DFT (r2SCAN) run on Ni20Al3B6 (space group Fm-3m) finished: imaginary part of the dielectric constant due to interband transitions at 3 eV = 13, imaginary part of the dielectric constant due to interband transitions at 5 eV = 6.4
DFT (r2SCAN) run on hexagonal TiCrGe (space group P-62m, hexagonal) finished: imaginary part of the dielectric constant due to interband transitions at 0.5 eV = 29, imaginary part of the dielectric constant due to interband transitions at 0.75 eV = 26, imaginary part of the dielectric constant due to interband transitions at 1 eV = 21, imaginary part of the dielectric constant due to interband transitions at 1.25 eV = 23, imaginary part of the dielectric constant due to interband transitions at 1.5 eV = 20, imaginary part of the dielectric constant due to interband transitions at 2 eV = 27
DFT (r2SCAN) run on rhombohedral BaRhZnGa (space group R3m, rhombohedral) finished: imaginary part of the dielectric constant due to interband transitions at 0.5 eV = 75, imaginary part of the dielectric constant due to interband transitions at 0.75 eV = 34, imaginary part of the dielectric constant due to interband transitions at 1 eV = 24, imaginary part of the dielectric constant due to interband transitions at 1.25 eV = 19, imaginary part of the dielectric constant due to interband transitions at 1.5 eV = 14, imaginary part of the dielectric constant due to interband transitions at 2 eV = 11
DFT (r2SCAN) run on Sc2Pd (space group Fd-3m) finished: imaginary part of the dielectric constant due to interband transitions at 3 eV = 10, imaginary part of the dielectric constant due to interband transitions at 5 eV = 6.5
DFT (r2SCAN) run on Pd2InGa (space group P21) finished: imaginary part of the dielectric constant due to interband transitions at 0.5 eV = 55, imaginary part of the dielectric constant due to interband transitions at 0.75 eV = 36, imaginary part of the dielectric constant due to interband transitions at 1 eV = 22, imaginary part of the dielectric constant due to interband transitions at 1.25 eV = 22, imaginary part of the dielectric constant due to interband transitions at 1.5 eV = 24, imaginary part of the dielectric constant due to interband transitions at 2 eV = 27
DFT (r2SCAN) run on Y3Cu8In (space group R3m) finished: imaginary part of the dielectric constant due to interband transitions at 0.5 eV = 103, imaginary part of the dielectric constant due to interband transitions at 0.75 eV = 59, imaginary part of the dielectric constant due to interband transitions at 1 eV = 43, imaginary part of the dielectric constant due to interband transitions at 1.25 eV = 33, imaginary part of the dielectric constant due to interband transitions at 1.5 eV = 24, imaginary part of the dielectric constant due to interband transitions at 2 eV = 18
DFT (r2SCAN) run on tetragonal Fe6IrSi (space group P4/mmm, tetragonal) finished: imaginary part of the dielectric constant due to interband transitions at 3 eV = 14, imaginary part of the dielectric constant due to interband transitions at 5 eV = 7.6
DFT (r2SCAN) run on tetragonal CaRu2Zn2C (space group P4/mmm, tetragonal) finished: imaginary part of the dielectric constant due to interband transitions at 0.5 eV = 65, imaginary part of the dielectric constant due to interband transitions at 0.75 eV = 40, imaginary part of the dielectric constant due to interband transitions at 1 eV = 26, imaginary part of the dielectric constant due to interband transitions at 1.25 eV = 14, imaginary part of the dielectric constant due to interband transitions at 1.5 eV = 7.5, imaginary part of the dielectric constant due to interband transitions at 2 eV = 16
DFT (r2SCAN) run on La3In2Al4 (space group C2/m) finished: imaginary part of the dielectric constant due to interband transitions at 3 eV = 13, imaginary part of the dielectric constant due to interband transitions at 5 eV = 9.7
DFT (r2SCAN) run on SrMgIrO6 (space group P312) finished: imaginary part of the dielectric constant due to interband transitions at 0.5 eV = 13, imaginary part of the dielectric constant due to interband transitions at 0.75 eV = 1.2, imaginary part of the dielectric constant due to interband transitions at 1 eV = 0.12, imaginary part of the dielectric constant due to interband transitions at 1.25 eV = 3.2, imaginary part of the dielectric constant due to interband transitions at 1.5 eV = 6.3, imaginary part of the dielectric constant due to interband transitions at 2 eV = 13
r2SCAN+rVV10 run on DyPo (space group Fm-3m) finished: imaginary part of the dielectric constant due to interband transitions at 3 eV = 5.0, imaginary part of the dielectric constant due to interband transitions at 5 eV = 12
DFT (r2SCAN) run on tetragonal MgRh2Sb (space group P4/mmm, tetragonal) finished: imaginary part of the dielectric constant due to interband transitions at 3 eV = 11, imaginary part of the dielectric constant due to interband transitions at 5 eV = 7.0
DFT (r2SCAN) run on tetragonal Sc2TiAuN (space group P4/mmm, tetragonal) finished: imaginary part of the dielectric constant due to interband transitions at 0.5 eV = 34, imaginary part of the dielectric constant due to interband transitions at 0.75 eV = 23, imaginary part of the dielectric constant due to interband transitions at 1 eV = 27, imaginary part of the dielectric constant due to interband transitions at 1.25 eV = 15, imaginary part of the dielectric constant due to interband transitions at 1.5 eV = 15, imaginary part of the dielectric constant due to interband transitions at 2 eV = 22
DFT (r2SCAN) run on orthorhombic TiRhP (space group Pnma, orthorhombic) finished: imaginary part of the dielectric constant due to interband transitions at 0.5 eV = 40, imaginary part of the dielectric constant due to interband transitions at 0.75 eV = 29, imaginary part of the dielectric constant due to interband transitions at 1 eV = 32, imaginary part of the dielectric constant due to interband transitions at 1.25 eV = 38, imaginary part of the dielectric constant due to interband transitions at 1.5 eV = 38, imaginary part of the dielectric constant due to interband transitions at 2 eV = 25
DFT (r2SCAN) run on Pd5Sb2 (space group P63cm) finished: imaginary part of the dielectric constant due to interband transitions at 0.5 eV = 140, imaginary part of the dielectric constant due to interband transitions at 0.75 eV = 60, imaginary part of the dielectric constant due to interband transitions at 1 eV = 41, imaginary part of the dielectric constant due to interband transitions at 1.25 eV = 32, imaginary part of the dielectric constant due to interband transitions at 1.5 eV = 24, imaginary part of the dielectric constant due to interband transitions at 2 eV = 17
DFT (r2SCAN) run on Nb6RuPd (space group Pm-3) finished: imaginary part of the dielectric constant due to interband transitions at 0.5 eV = 107, imaginary part of the dielectric constant due to interband transitions at 0.75 eV = 79, imaginary part of the dielectric constant due to interband transitions at 1 eV = 67, imaginary part of the dielectric constant due to interband transitions at 1.25 eV = 65, imaginary part of the dielectric constant due to interband transitions at 1.5 eV = 51, imaginary part of the dielectric constant due to interband transitions at 2 eV = 35
DFT (r2SCAN) run on Hf2WPd (space group P4/mmm) finished: imaginary part of the dielectric constant due to interband transitions at 3 eV = 14, imaginary part of the dielectric constant due to interband transitions at 5 eV = 13
DFT (r2SCAN) run on tetragonal ZrTi2Ru (space group P4/mmm, tetragonal) finished: imaginary part of the dielectric constant due to interband transitions at 0.5 eV = 58, imaginary part of the dielectric constant due to interband transitions at 0.75 eV = 41, imaginary part of the dielectric constant due to interband transitions at 1 eV = 32, imaginary part of the dielectric constant due to interband transitions at 1.25 eV = 33, imaginary part of the dielectric constant due to interband transitions at 1.5 eV = 35, imaginary part of the dielectric constant due to interband transitions at 2 eV = 27
DFT (r2SCAN) run on orthorhombic ZrTi2Te (space group Cmcm, orthorhombic) finished: imaginary part of the dielectric constant due to interband transitions at 0.5 eV = 74, imaginary part of the dielectric constant due to interband transitions at 0.75 eV = 59, imaginary part of the dielectric constant due to interband transitions at 1 eV = 36, imaginary part of the dielectric constant due to interband transitions at 1.25 eV = 31, imaginary part of the dielectric constant due to interband transitions at 1.5 eV = 25, imaginary part of the dielectric constant due to interband transitions at 2 eV = 20
DFT (r2SCAN) run on hexagonal MgAgZn (space group P-6m2, hexagonal) finished: imaginary part of the dielectric constant due to interband transitions at 0.5 eV = 55, imaginary part of the dielectric constant due to interband transitions at 0.75 eV = 55, imaginary part of the dielectric constant due to interband transitions at 1 eV = 45, imaginary part of the dielectric constant due to interband transitions at 1.25 eV = 35, imaginary part of the dielectric constant due to interband transitions at 1.5 eV = 25, imaginary part of the dielectric constant due to interband transitions at 2 eV = 12
DFT (r2SCAN) run on tetragonal Sc2Pd2Au (space group P4/mbm, tetragonal) finished: imaginary part of the dielectric constant due to interband transitions at 3 eV = 13, imaginary part of the dielectric constant due to interband transitions at 5 eV = 8.3
DFT (r2SCAN) run on Ti4Ta2Nb2W (space group P-1) finished: imaginary part of the dielectric constant due to interband transitions at 3 eV = 16, imaginary part of the dielectric constant due to interband transitions at 5 eV = 14
DFT (r2SCAN) run on NbW5 (space group Cmmm) finished: imaginary part of the dielectric constant due to interband transitions at 0.5 eV = 25, imaginary part of the dielectric constant due to interband transitions at 0.75 eV = 24, imaginary part of the dielectric constant due to interband transitions at 1 eV = 32, imaginary part of the dielectric constant due to interband transitions at 1.25 eV = 33, imaginary part of the dielectric constant due to interband transitions at 1.5 eV = 30, imaginary part of the dielectric constant due to interband transitions at 2 eV = 24
DFT (r2SCAN) run on tetragonal VMn2Ru3 (space group P4/mmm, tetragonal) finished: imaginary part of the dielectric constant due to interband transitions at 0.5 eV = 58, imaginary part of the dielectric constant due to interband transitions at 0.75 eV = 54, imaginary part of the dielectric constant due to interband transitions at 1 eV = 58, imaginary part of the dielectric constant due to interband transitions at 1.25 eV = 48, imaginary part of the dielectric constant due to interband transitions at 1.5 eV = 42, imaginary part of the dielectric constant due to interband transitions at 2 eV = 40
DFT (r2SCAN) run on fcc samarium finished: imaginary part of the dielectric constant due to interband transitions at 3 eV = 12, imaginary part of the dielectric constant due to interband transitions at 5 eV = 2.2
DFT (r2SCAN) run on cubic HfRhPtIn (space group F-43m, cubic) finished: imaginary part of the dielectric constant due to interband transitions at 0.5 eV = 32, imaginary part of the dielectric constant due to interband transitions at 0.75 eV = 32, imaginary part of the dielectric constant due to interband transitions at 1 eV = 40, imaginary part of the dielectric constant due to interband transitions at 1.25 eV = 20, imaginary part of the dielectric constant due to interband transitions at 1.5 eV = 11, imaginary part of the dielectric constant due to interband transitions at 2 eV = 6.3
DFT (r2SCAN) run on tetragonal Mg4Pt3Zn (space group I4/mmm, tetragonal) finished: imaginary part of the dielectric constant due to interband transitions at 3 eV = 7.7, imaginary part of the dielectric constant due to interband transitions at 5 eV = 4.4
DFT (r2SCAN) run on rhombohedral AlP3 (space group R-3m, rhombohedral) finished: imaginary part of the dielectric constant due to interband transitions at 3 eV = 22, imaginary part of the dielectric constant due to interband transitions at 5 eV = 19
DFT (r2SCAN) run on hexagonal Mn6ZnGe6 (space group P6/mmm, hexagonal) finished: imaginary part of the dielectric constant due to interband transitions at 0.5 eV = 56, imaginary part of the dielectric constant due to interband transitions at 0.75 eV = 33, imaginary part of the dielectric constant due to interband transitions at 1 eV = 27, imaginary part of the dielectric constant due to interband transitions at 1.25 eV = 22, imaginary part of the dielectric constant due to interband transitions at 1.5 eV = 20, imaginary part of the dielectric constant due to interband transitions at 2 eV = 25
r2SCAN+rVV10 run on TaPtS5 (space group Cmcm) finished: imaginary part of the dielectric constant due to interband transitions at 3 eV = 11, imaginary part of the dielectric constant due to interband transitions at 5 eV = 8.3
DFT (r2SCAN) run on orthorhombic Ag5AuGa2 (space group Immm, orthorhombic) finished: imaginary part of the dielectric constant due to interband transitions at 3 eV = 7.4, imaginary part of the dielectric constant due to interband transitions at 5 eV = 4.0
DFT (r2SCAN) run on tetragonal ordered Ag3In0.8Al0.2 (space group P4/mmm, tetragonal) finished: imaginary part of the dielectric constant due to interband transitions at 3 eV = 5.8, imaginary part of the dielectric constant due to interband transitions at 5 eV = 3.7